Computed values

Cerium replacing zinc (CeZn) in ZnInGaO₄ (R3m) (ordered cell, defect charge +2) was studied in HSE06 hybrid DFT (remark: its small supercell probably lowers the symmetry), where its distance from Ce to O (the 5th nearest O) equals 2.44 Å and its stretching force constant between Ce and O (the 5th nearest O) equals 2.4 eV/Å².
Within DD-r2SCAN + one-dimensional multiphonon theory with HSE06 coupling, scandium replacing hafnium (ScHf) in ordered Hf₀.₅Zr₀.₅O₂ (Pc) (total spin moment of 1 μB in the 0 charge state and 0 μB in the -1 charge state) (remark: the same atoms are lower as another defect; the host also self-traps holes; from an extrapolated curve; near or past the s-wave limit, so it only shows fast capture; such values missed their lab check badly, and real capture can be far faster) is found to have a direct multiphonon capture cross-section at 300 K (hole capture at charge -1) of 4.7e-13 cm².
The reaction Si-O + NH3 → Si-NH2 + H-O of one molecule with one Si-O bond in compacted SiO₂ glass (single typical site: bond length 1.62 Å, Si under attack with 4 O neighbors, departing O with 2 Si neighbors and a bond angle of 125°) was studied in rev-vdW-DF2 on r2SCAN+rVV10 geometries (remark: barely checked against measurements; the glass is a bond-switching model; other bonds change too; probably about 0.2 eV too low, to judge by coupled cluster on molecules; includes the molecule's move from another atom, where it may react more easily; a higher saddle may lie on the way), where its activation barrier (from the molecule's lowest state beside the bond) equals 1.30 eV.
CH₃CHI adsorbed on Mo(110) already carrying 3.6 PF₃ adsorbates per square nanometre (A = 1.12 nm²) was studied in RPBE//rev-vdW-DF2 (remark: the same calculation in rev-vdW-DF2 missed its lab check on clean surfaces), where its formation energy (against CH4(g), HI(g) and H2(g)) equals 2.94 eV.
AlCpCl adsorbed on Al-terminated Ni2Al3(10-11) was studied in rev-vdW-DF2, where its net Bader charge on the adsorbate equals -1.92 e, its work function change on adsorption (one adsorbate per 1.21 nm²) equals 0.09 eV and its highest harmonic wavenumber of the adsorbate equals 3078 cm-1.
Within harmonic transition-state theory on RPBE//rev-vdW-DF2, the reaction Si2Cl6* → 2 SiCl3* on Si-terminated tetragonal MoSi2(112) precovered with 4.8 I per nm² (1.24 nm² cell) (remark: the barrier may be too high, as the path starts above the reactants' lowest state; the surface itself rearranges; the layer rearranges into a higher form than its reference, and a lower one may exist; may be too fast, as any rise to the separated fragments isn't counted) is found to have a log10 of the reaction probability per collision from the gas (300 °C, if the layer doesn't block it) of -53.8.
Within rev-vdW-DF2, the band of the C-O stretch of CO bonded to W (the lower in wavenumber of 2 such; 2 modes per cell) at the reacting site before the step W(CO)5* → W(CO)4* + CO* (earlier: W(CO)6 dissociates at its bond to CO) on clean Ru(0001) surface (simulation cell of 1.0 nm²) is found to have a mean length of the stretching bonds of 1.154 Å.
Tantalum replacing gallium (TaGa) in GaAs (q = +1, spin S = 1/2) was studied in r2SCAN meta-GGA, where its displacement of Ta from the lattice site equals 0.00 Å.
A freestanding (111) thin film (t = 0.68 nm) of Pt (Fm3̄m) (3-atomic-layer slab, ordered F adsorption on the top side at a coverage of 7.5 × 10¹⁴ atoms/cm², conduction along [12̄1] at 300 K) was studied in PBEsol + non-self-consistent spin-orbit coupling (remark: not checked against measurements), where its ballistic conductance per width (Fermi level shifted by -0.2 eV) equals 11.9 G₀/nm, its ballistic conductance per width (Fermi level shifted by -0.1 eV) equals 12.7 G₀/nm, its ballistic conductance per width (Fermi level shifted by +0.1 eV) equals 11.1 G₀/nm and its ballistic conductance per width (Fermi level shifted by +0.2 eV) equals 10.7 G₀/nm.
A Ga atom (bonded to 4 O; to 5 O without the defect; 3.31 Å from the defect) at an O vacancy with one H 2.1 Å away (charge -1; as H on metal; the missing O was bonded to 3 Ga; the metals nearest to the vacant site are Ga at 1.7 Å, In at 1.7 Å, Ga at 2.7 Å, Ga at 3.3 Å and Ga at 3.4 Å) in In-Ga-O in the amorphous phase (In:Ga at. ratio 1:1) was studied in r2SCAN meta-GGA (remark: such values missed their lab check; a learned potential made the glass; metals trap two of the electrons, and in HSE06 such forms are almost never as stable as charge +1; includes a lasting rearrangement of the glass), where its quadrupole coupling C_Q of ⁷¹Ga equals 11.4 MHz and its field-gradient asymmetry η equals 0.61.
An Al atom (bonded to 4 O at 1.71 to 1.86 Å; 4.5 Å from the defect's centre; 3.2 Å into the amorphous Al2O3 from the interface) at a Si dangling bond (backed by two Si and one O) (charge 0; spin moment 1 μB; 0.6 Å into the Si from the interface) in a stack of Al₂O₃ on (001)-oriented Si was studied in r2SCAN ΔSCF on HSE06 geometries (remark: atoms' shifts narrowly missed their lab check; one small model of the interface; the mean of any spin-split line; the frozen core made Al's shifts 12% off in test molecules), where its core-level Al 2p binding-energy shift (relative to the mean line inside the amorphous Al2O3 without the defect) equals -0.80 eV.
Within rev-vdW-DF2, the cleavage of CH₂C* into CHC* and H* on Al/Cu-terminated η2-CuAl(001) (setting with b shortest and a longest) (remark: not checked against measurements) is found to have a reaction energy (each species adsorbed separately) of 0.54 eV.
A Cl atom (in Cl2Si; bonded to Si; one of 2 alike) of the adsorbed product of the step SiCl3* → SiCl2* + Cl* (earlier: Si2Cl6 dissociates at its bond to SiCl3; SiCl3 = trichlorosilyl) on bare Ge(100) p(2×2) surface with tilted dimers (adsorbed at a surface density of 0.78 × 10¹⁴ per cm²) was studied in r2SCAN ΔSCF on r2SCAN+rVV10 geometries (remark: its lab check passed, but had no case like this; the product may have lower forms), where its core-level Cl 2p3/2 binding energy (from the vacuum level of the adsorbate-free surface, calibrated to one measured line) equals 203.94 eV.
Tungsten diffusing interstitially in Ti₂AlC (P6₃/mmc) was studied in r2SCAN meta-GGA (remark: not checked against measurements; a lower, disordered structure isn't counted), where its energy of the true interstitial above the lowest form, where it takes a host atom's site equals 0.01 eV.
C on O's site near the interface of amorphous SiO2 on amorphous InGaZnO4 (6.4 Å into the amorphous InGaZnO4 from interface 2) was studied in HSE06 hybrid DFT (remark: one site in one model; one charge is only metastable; includes a wider rearrangement of the stack; an unsure charge correction; its depth differs with its charge; this method missed its lab check), where its transition level above valence band of amorphous InGaZnO4 (+6/+5) equals 4.28 eV.
Within r2SCAN ΔSCF on r2SCAN+rVV10 geometries, a C atom (in C6H6N; bonded to H and 2 C; one of 4 alike) of the adsorbed product of the step aniline → NHPh* + H* (aniline dissociates at a bond to H) on clean Cu(111) surface (adsorbed at a surface density of 1.14 × 10¹⁴ per cm²) (remark: not checked against measurements; the product may have lower forms) is found to have a core-level C 1s binding-energy shift (relative to C bonded to H and 2 C in gaseous aniline, C-C 1.39 to 1.40 Å, after adding the adsorbate-free surface's work function) of -0.83 eV, an initial-state part of the C 1s shift (relative to C bonded to H and 2 C in gaseous aniline, C-C 1.39 to 1.40 Å, after adding the adsorbate-free surface's work function) of 1.57 eV and a final-state (screening) part of the C 1s shift (relative to C bonded to H and 2 C in gaseous aniline, C-C 1.39 to 1.40 Å, after adding the adsorbate-free surface's work function) of -2.40 eV.
Within LDA on PBEsol geometries, random substitution of silicon by cobalt in CoSi₂ (Fm3̄m) (defect concentration 18% on the Si sublattice, 12.1 per 100 sites overall, FM starting configuration) is found to have a mean size of an atom's magnetic moment of 0.12 μB and a largest size of an atom's magnetic moment of 1.21 μB.
Within r2SCAN meta-GGA, an O atom (bonded to 2 In, 1 Ga and 1 Zn; 3.10 Å from the defect) at an O vacancy with one H 3.8 Å away (charge -1; as H on metal; the missing O was bonded to 1 Ga and 2 Zn; the metals nearest to the vacant site are In at 1.6 Å, In at 1.8 Å, Zn at 1.9 Å, Zn at 3.5 Å and In at 3.6 Å) in amorphous In-Ga-Zn-O (In:Ga:Zn = 5:1:3) (remark: not checked against measurements; a learned potential made the glass; it may ionize in a larger cell; metals trap two of the electrons, and in HSE06 such forms are almost never as stable as charge +1; without the cell's charged background, about 0.2 eV higher per unit of positive charge; with the core hole its sign may differ) is found to have an initial-state O 1s binding-energy shift (relative to its element's mean in the defect-free film) of 0.82 eV and an initial-state O 1s binding-energy shift (relative to the same atom without the defect) of 0.03 eV.
An O atom (bonded to 4 Zn; 3.53 Å from the defect) at an O vacancy (charge 0; the missing O was bonded to 4 Zn; nearest metals Zn at 1.7 Å, Zn at 1.7 Å, Zn at 1.8 Å, Zn at 2.4 Å and Zn at 3.2 Å) in In-Zn-O in the amorphous phase (In:Zn at. ratio 1:5) was studied in r2SCAN meta-GGA (remark: such values missed their lab check; a learned potential made the glass), where its quadrupole coupling C_Q of ¹⁷O equals -3.21 MHz and its field-gradient asymmetry η equals 0.28.
An F atom (bonded to Si of the surface; accepting an H bond from F) of reacted F2 (split into F (on Si) and HF (with H from the slab, with no bond to the surface)) on Si-terminated (0001) surface of 4H-SiC with one hydrogen atom adsorbed on each terminal Si (adsorbed at a surface density of 1.02 × 10¹⁴ per cm²) was studied in r2SCAN ΔSCF on r2SCAN+rVV10 geometries (remark: other products may be lower), where its core-level F 1s binding energy (from the vacuum level of the adsorbate-free surface, calibrated to one measured line) equals 691.43 eV.
the gas-phase reaction Ti(C5Me5)(OMe)3 + H2 → Ti(C5Me5)H(OMe)2 + MeOH was studied in PBE0-D3(BJ) (remark: not checked against measurements), where its reaction entropy at 298 K and 1 bar equals 43 J/(mol K).
MeCp adsorbed on Rh(100) was studied in r2SCAN+rVV10//rev-vdW-DF2 (remark: the same calculation in rev-vdW-DF2 missed its lab check), where its formation energy (against CH4(g) and H2(g)) equals 4.04 eV.
Within PBEsol ΔSCF on r2SCAN+rVV10 geometries, a Si atom (bonded to 4 Br, and to 2 O of the surface) of intact adsorbed SiBr4 on amorphous HfO2 with 6.7 OH per nm² (coverage 0.84 per nm²) (remark: its lab check passed, but had no case like this; one small patch, and a learned potential made the glass; at best metastable, as a reacted form is lower) is found to have a core-level Si 2p3/2 binding energy (from the vacuum level of the adsorbate-free surface, calibrated to one measured line) of 107.22 eV.
the reaction Ni(EtCp)2(g) + 2 SiH2I2(g) → NiSi2(s) + 2 cyclo[C(CHCH3)CHCHCHCH](g) + 3 H2(g) + 2 I2(g) was studied in RPBE//rev-vdW-DF2 (remark: this method missed its lab check, putting depositions too far uphill), where its electronic reaction energy equals 2.70 eV, its reaction free energy with each gas at 1 bar (200 °C) equals 0.02 eV, its reaction free energy with each gas at 1 bar (300 °C) equals -0.46 eV and its reaction free energy with each gas at 1 bar (400 °C) equals -0.94 eV.